formula; case; functional; smallest bonded In–C distance [angstrom]; maximum bond distance r_max(In–C) [angstrom]; adsorbate–surface In–O bond length [angstrom]; height above the topmost non-hydrogen atom of the adsorbate-free surface [angstrom]
SiO2(0001) (α-quartz, 9.7 geminal silanols/nm²); In atom (bonded to 3 C, and to O of the surface) of intact adsorbed InMe3, adsorbed at a surface density of 0.70 × 10¹⁴ per cm²; r2SCAN+rVV10; 2.16; 2.21; 2.42; 2.1